With harmonic transition-state theory on rev-vdW-DF2, we obtain for the reaction Hf(NH2)CpCl2* → Hf(NH2)CpCl* + Cl* on Hf/N-terminated HfN(100) (remark: this method missed its lab check on barriers; a lower minimum than the products' lies just after the saddle) a log10 k_b (s⁻¹ per site, unit coverages) at 300 °C of 9.8.
Calculations on OH⁻-induced splitting of Ge(OH)-OGeOH (GeO model cluster) at its Ge–O bond under aqueous conditions (associative pathway, 3 additional explicit waters, etchant concentration 1 mol/L) with PBE0-D3(BJ)/SMD//B3LYP-D4 (remark: this method missed its lab check) yield a Gibbs free energy of association of the separated reactants into the reactant complex at 25 °C of 13.8 kJ/mol, a Gibbs free energy of the first transition state (Ge-O bond formation and H transfer) relative to the separated reactants at 25 °C of 13.7 kJ/mol, a G(first intermediate, adduct) − G(separated reactants) at 25 °C of -51.0 kJ/mol, a Gibbs free energy of TS2 (2 H transfers) relative to the separated reactants at 25 °C of -0.4 kJ/mol, a relative Gibbs energy of the adduct INT2 (25 °C, separated reactants as zero) of -8.6 kJ/mol and a ΔG‡ for Ge-O bond cleavage via TS3 measured from the separated reactants at 25 °C of 19.0 kJ/mol.
With HSE06 ΔSCF on r²SCAN+rVV10 geometries, we obtain for a C atom (in C8H13Pt; bonded to 3 H and C) of reacted Pt(MeCp)Me3 (split into C8H13Pt (on Ga and N) and CH3 (on Ga)) on bare GaN(10-10) (coverage 1.01 per nm²) (remark: not checked against measurements; other products may be lower) a core-level C 1s binding-energy shift (relative to C bonded to 3 H and C in gaseous Pt(MeCp)Me3) of -0.57 eV.
With r2SCAN meta-GGA, we obtain for palladium interstitial migration in θ-Al2O3 (path: the lowest for long-range travel along one line, charge +2) (remark: a rival form or path lies close; a doubtful electronic state; not checked against measurements) an E_m(ΔV/V_0 = -1.5%, hydrostatic strain) of 1.106 eV, an E_m(ΔV/V_0 = +1.5%, hydrostatic strain) of 0.952 eV, an activation energy for migration with uniaxial stress along [100] giving -1% strain of 1.122 eV and an activation energy for migration with uniaxial stress along [100] giving +1% strain of 0.944 eV.
With harmonic transition-state theory on rev-vdW-DF2, we obtain for the reaction PtO(Cp)* → Pt(Cp)* + O* on Pt(111) (remark: this method missed its lab check on barriers; an adsorbate's ring lies on the surface, and has nearly left its metal) a base-10 logarithm of the forward reaction rate constant in s⁻¹ at 200 °C of 9.5, a base-10 logarithm of the forward reaction rate constant in s⁻¹ at 300 °C of 10.2 and a base-10 logarithm of the forward reaction rate constant in s⁻¹ at 400 °C of 10.7.
With rev-vdW-DF2 on r²SCAN+rVV10 geometries, we obtain for a single Cl atom with free-standing divacancy-containing graphene (translocation transition state) (remark: bonds of the sheet break open) a net spin magnetic moment μ_s of 1 Bohr magnetons.
Calculations on a surface Ta atom (bonded to H and 3 N; level with the adsorbate-free surface's top heavy atom) beside reacted acetic acid (split into C2H3O (on Ta), O (on Ta) and H (on Ta)) on bare θ-TaN(0001), ending in Ta (1.12 nm⁻² coverage) with RPBE ΔSCF on r²SCAN+rVV10 geometries (remark: its lab check passed, but had no case like this; the surface is metastable, as it has a lower form; its calibration, in a metal, may not carry over; other products may be lower) yield a Ta 4f7/2 binding energy (referenced to the Fermi level, calibrated to one measured line) of 22.68 eV.
With ωB97M-V//ωB97X-D3(BJ), we obtain for the precursor complex in the gas-phase ligand metathesis of Pt(CH3)2(CO)2 with AlH3 giving PtH(CH3)(CO)2 and AlH2(CH3) (2S+1 = 1) (remark: not checked against measurements) an enthalpy relative to the separated reactants at 298 K of -47.2 kJ/mol.
Calculations on the reaction Zr-O + H2 → Zr-H + H-O of one molecule with one Zr-O bond in Zr2Al2O7 glass (at one 2 Å bond picked for a low product, with the attacked Zr bonded to 6 O, and the leaving O to 3 Zr at angles of 103° and 126° to the bond, with the molecule beside it, before it reacts) with r²SCAN+rVV10 (remark: a learned potential made the glass; other bonds change too) yield a d(Zr–O) between the attacked and leaving atoms of 2.01 Å, a Zr–H distance (attacked atom to the molecule's attacking atom) of 2.92 Å, an interatomic distance between the reacting molecule's attacking H and the migrating H of 0.76 Å and a distance between the leaving O and the transferred H of 2.38 Å.
Calculations on a Zn atom (bonded to 4 O at 1.94 to 2.06 Å) in amorphous 1:3:2 indium-gallium-zinc oxide (quenched, defect-free, sample ID 8) with r²SCAN with semicore states (remark: such values missed their lab check; a learned potential made the glass) yield a ⁶⁷Zn quadrupole coupling C_Q (eQV_zz/h) of -19.4 MHz.
With DFT-LDA, we obtain for S-substituted polar orthorhombic Hf0.5Zr0.5O2 (Pca2_1) with S on 1.56% of the anion sites (0 GPa, Hf16Zr16O63S quasirandom supercell, single configuration) (remark: not checked against measurements) a lattice parameter a of 5.214 Å, a unit-cell dimension along the b axis of 5.016 Å and a lattice constant c of 5.019 Å.
Calculations on an O atom (bonded to 2 In and 1 Ga; 3.82 Å from the defect) at interstitial H (charge -1; as a hydroxyl; nearest metals Ga at 2.4 Å, In at 2.7 Å, In at 2.8 Å, Ga at 3.0 Å and Ga at 3.1 Å) in In-Ga-O in the amorphous phase (In:Ga at. ratio 1:1) with r2SCAN meta-GGA (remark: such values missed their lab check; a learned potential made the glass; it may ionize in a larger cell; metals trap two of the electrons, and in HSE06 such forms are almost never as stable as charge +1) yield a ¹⁷O NMR quadrupolar coupling parameter C_Q of 4.86 MHz and a η (EFG) of 0.42.
With rev-vdW-DF2, we obtain for the elementary step Si3H8* → SiH3SiH2* + SiH3* over the Si termination of NiSi2(111) in the presence of preadsorbed chlorine (8.7 atoms/nm²) (surface cell area 1.15 nm²) (remark: not checked against measurements; the surface itself rearranges; the layer rearranges into a higher form than its reference, and a lower one may exist; an adsorbed state may be short-lived) an energy of reaction with all species adsorbed separately of 1.37 eV.
Calculations on a Zn atom (with a share of the trapped electrons; neighbours O at 1.91, 1.96 and 2.48 Å; nearest metal Ga at 2.51 Å; 1.54 Å from the defect) at an O vacancy holding one H (charge -1; as H on metal; the missing O was bonded to 1 In, 1 Ga and 2 Zn; nearest metals Zn at 1.5 Å, Ga at 1.7 Å, Zn at 2.0 Å, In at 2.6 Å and Ga at 3.5 Å) in amorphous 1:3:6 indium-gallium-zinc oxide with HSE06 ΔSCF on r²SCAN geometries (remark: not checked against measurements; a learned potential made the glass; metals trap two of the electrons, and in HSE06 such forms are almost never as stable as charge +1; without the cell's charged background, about 0.2 eV higher per unit of positive charge) yield a XPS chemical shift ΔE_b of the Zn 2p level relative to its mean in the defect-free film of 0.31 eV.
With HSE06 hybrid DFT, we obtain for V_N near the interface of coherently strained Al0.5Ga0.5N on GaN(0001) (interface 2: N-polar GaN(000-1) against Al0.5Ga0.5N, site 0.9 Å into GaN with 1 Al and 3 Ga neighbours) (remark: one site in one model; a metastable level; this method missed its lab check) a +2/+1 CTL relative to the Al0.5Ga0.5N VBM of 0.77 eV and an energy from the +2/+1 defect transition level up to the Al0.5Ga0.5N CBM of 3.38 eV.
Calculations on the band of the rock of CH3 bonded to N (the 2nd highest in wavenumber of 3 such; one mode per cell) at the reacting site after the step SiMe3(NMe2) → SiMe3* + NMe2* on bare Rh(111) (1.0 nm² cell) with r²SCAN+rVV10 (remark: not checked against measurements; the product may have lower forms) yield an I_IR per cell (E ⊥ surface) of 0.0 km/mol.
Calculations on Y on Hf's site next to interstitial Li in monoclinic HfO2 (space group P21/c) (charge +1, spin 1/2, about C1 symmetry, nucleus: O with 3 Hf at 2.03 to 2.18 Å, 2.75 Å from the atom with the most spin) with r²SCAN on HSE06 geometries (remark: a lower, rearranged state exists; in a test radical the isotropic part was over 25% off the all-electron value) yield an isotropic ¹⁷O hyperfine constant A_iso of -11.6 MHz and an axial component of the ¹⁷O hyperfine tensor, (A∥ − A_iso)/2 of -10.7 MHz.
Calculations on a single Sb adatom at a close-packed step of Au(100) with DFT (PBEsol) yield an energy change on moving from the terrace to the foot of the step of 0.080 eV.
Calculations on Si_Mg-doped MgZnO2 (Pmc2_1, 3.12% of Mg sites, 6.6×10^20 cm^-3) (ordered alloy supercell, periodic charge-neutral doping, pristine r2SCAN lattice constants, SOC not included) with TASK on r²SCAN geometries (remark: not checked against measurements) yield a doping-induced shift of the lowest sublevel of the split valence band edge of -0.041 eV, a share of the valence-band-edge spectral weight in the lowest split level of 26 %, a doping-induced shift of the second-lowest sublevel of the split valence band edge of 0.038 eV and a spectral weight of the second-lowest sublevel of the split valence band edge of 57 %.
With r2SCAN meta-GGA, we obtain for an O atom (bonded to 4 Zn; 2.81 Å from the defect) at an O vacancy with one H 3.2 Å away (charge -1; as H on metal; the missing O was bonded to 4 Zn; the metals nearest to the vacant site are Zn at 1.5 Å, Zn at 1.6 Å, Zn at 2.0 Å, Zn at 2.7 Å and Zn at 3.2 Å) in amorphous In-Zn oxide (In:Zn = 1:3) (remark: not checked against measurements; a learned potential made the glass; it may ionize in a larger cell; metals trap two of the electrons, and in HSE06 such forms are almost never as stable as charge +1; without the cell's charged background, about 0.2 eV higher per unit of positive charge; with the core hole its sign may differ) an O 1s BE shift (initial state only) vs. mean O BE of the defect-free film of 0.13 eV and an initial-state O 1s core-level shift (CLS) from the same atom's binding energy in the pristine structure of -0.10 eV.
Calculations on Rh on Zr's site in ZrN (space group Fm-3m) with PBEsol on r²SCAN geometries (remark: not checked against measurements) yield a dissolution energy of Rh with elemental bulk Rh and Zr as reference states of 4.85 eV.
With DFT (PBEsol), we obtain for random substitution of silicon by magnesium in NiSi (space group Pnma) (concentration 24% on the silicon sublattice, 12.0 per 100 sites overall) (remark: a cell changed shape, which a film might not allow) a d_min(Mg–Mg) of 2.75 Å, a shortest Mg–Si distance of 2.56 Å, a shortest Mg–Ni distance of 2.33 Å, a d_min(Si–Si) of 2.47 Å, a shortest Si–Ni distance of 2.15 Å and a d_min(Ni–Ni) of 2.37 Å.
With LAK on r²SCAN geometries, we obtain for an O atom (bonded to 3 In and 1 Zn; 2.89 Å from the defect) at an O vacancy holding one H (charge -1; as H on metal; the missing O was bonded to 1 In and 2 Ga; nearest metals Ga at 1.6 Å, In at 1.7 Å, Ga at 2.1 Å, In at 3.5 Å and In at 3.6 Å) in amorphous In-Ga-Zn oxide (In:Ga:Zn = 4:1:1) (remark: such values missed their lab check; a learned potential made the glass; it may ionize in a larger cell; metals trap two of the electrons, and in HSE06 such forms are almost never as stable as charge +1) a ¹⁷O NMR quadrupolar coupling parameter C_Q of -2.00 MHz.
With r2SCAN meta-GGA, we obtain for the (0001) surface of InGaZnO4 (space group R3m) (cation-ordered R3m structure, 17.2 Å slab, relaxed in the 1×1 cell, cut between atomic planes 1.96 Å apart, with O outermost on one side and Ga and O on the other, on the side cut with Ga and O outermost, for the Ga atom 0.39 Å below the outermost atom) (remark: a lower structure may be missing; may depend on the slab's thickness) an atomic displacement along the outward surface normal from the bulk-truncated position of 0.01 Å, a lateral atomic relaxation from the bulk-truncated position of 0.00 Å, a q_Bader of 1.74 e, a d_min(Ga-O) of 1.894 Å and an on-site magnetic moment m of 0.01 Bohr magnetons.
Calculations on Cr on Ti's site in rutile TiO2 (space group P42/mnm) (charge +1, spin 1/2, about C1 symmetry, nucleus: O with 1 Cr at 1.90 Å and 2 Ti at 1.92 to 2.07 Å, 1.9 Å from the atom with the most spin) with DD-PBE0 on HSE06 geometries yield an isotropic ¹⁷O hyperfine constant A_iso of 2.63 MHz, an axial component of the ¹⁷O hyperfine tensor, (A∥ − A_iso)/2 of -5.63 MHz, a C_Q(¹⁷O) of -3.07 MHz and a net spin within the atom's Voronoi cell of 0.003 electrons.
With HSE06 hybrid DFT, we obtain for Si_i in c-Si (total spin moment of 0 μB in the +2 charge state and 1 μB in the +1 charge state) (remark: one charge is never the lowest (negative U); such values missed their lab check) a reorganization energy in charge state +2, from the optimized geometry of charge state +1 of 0.35 eV, a Huang–Rhys factor on the q = +2 potential energy surface, starting from the q = +1 structure of 18, an energy of the effective phonon mode at charge +2, 1D configuration coordinate for the +2/+1 transition of 19 meV, an energy of the effective phonon mode at charge +1, 1D configuration coordinate for the +2/+1 transition of 19 meV and a full width at half maximum of the emission band at 0 K for hole capture at charge +1 of 0.20 eV.
With r2SCAN meta-GGA, we obtain for an O atom (neighbours Ga at 1.79 Å (which has 4 O), In at 2.09 Å (5 O), In at 2.14 Å (4 O); 2.48 Å from the defect) at interstitial H (charge -1; as H on metal; nearest metals In at 1.9 Å, In at 2.1 Å, Ga at 2.8 Å, In at 3.0 Å and Ga at 3.0 Å) in amorphous 1:4:1 indium-gallium-zinc oxide (remark: such values missed their lab check; a learned potential made the glass; usually not the lowest form at this charge) a ¹⁷O NMR quadrupolar coupling parameter C_Q of 5.33 MHz and a η (EFG) of 0.43.
With r²SCAN+rVV10, we obtain for a Pca2_1 Hf0.5Zr0.5O2 (100) slab in vacuum (3 cation layers) (polar axis along c, alternating Hf and Zr planes, clean surfaces) (remark: not checked against measurements; it may have no barrier to the lower form; only metastable) a mean metal–ligand bond distance ⟨d⟩ in metal layer 1 numbered from the positive polar face of 2.052 Å, a mean metal–ligand bond distance ⟨d⟩ in metal layer 2 numbered from the positive polar face of 2.113 Å and a mean metal–ligand bond distance ⟨d⟩ in metal layer 3 numbered from the positive polar face of 2.042 Å.
With ωB97M-V/C-PCM//B3LYP-D4, we obtain for Si-C bond rupture in the SiF3-C2H5 model cluster by HF2⁻(aq), representing a pristine or plasma-processed low-k film (associative pathway, 3 additional explicit waters, etchant concentration 1 mol/L) (remark: this method missed its lab check) a Gibbs free energy of activation ΔG‡ at 25 °C for the greatest climb from the reactants or any previously reached minimum of 116.9 kJ/mol and a log₁₀(k_TST/s⁻¹) per bond (25 °C, [etchant] = 1 M) of -7.7.
With optB86b-vdW on r²SCAN geometries, we obtain for Os in solid solution in Ta4N5 (space group I4/m) (element-rich limits at μ_i = μ_i(pure element) or where a vacancy formation energy reaches zero, other compounds neglected) (remark: not checked against measurements) a Q_int (equilibrium, Ta-rich, from the most stable site) of 5.70 eV and a Q_int (equilibrium, N-rich, from the most stable site) of 6.54 eV.
Calculations on the Ag_Zn–In_Zn pair in zincite (ZnO) (charge +1, spin 1/2, about C1 symmetry, nucleus: O with 4 Zn at 1.97 to 2.01 Å, 3.06 Å from the atom with the most spin) with HSE06 hybrid DFT yield an oxygen-17 hyperfine interaction tensor eigenvalue closest to zero of -5.26 MHz, a ¹⁷O A-tensor eigenvalue of intermediate magnitude of -5.31 MHz, a ¹⁷O A-tensor eigenvalue of largest magnitude of -12.1 MHz and an A_iso^core(¹⁷O) of 1.66 MHz.
With HSE06-D3(BJ)//r²SCAN+rVV10, we obtain for the reaction O-Sn(NMe2)3* + H2S → O-Sn(NMe2)2(SH)* + HNMe2 (co-reactant's ligand exchange; following O-H* + Sn(NMe2)4 → O-Sn(NMe2)3* + HNMe2; the grafted Sn is bonded to one O of the surface) on α-cristobalite SiO2(101) at a hydroxyl coverage of 4.9 nm⁻² (one OH per silanol Si) (1.63 nm² supercell) (remark: r2SCAN+rVV10 missed its lab check on barriers) a ΔE‡ from an intermediate of 0.16 eV, an E(TS) − E(separated reactants) of -0.43 eV, a reverse barrier from the adsorbed products of 0.31 eV and an overall kinetic barrier (largest E_later − E_earlier over all pairs of states, counting desorption) of 0.16 eV.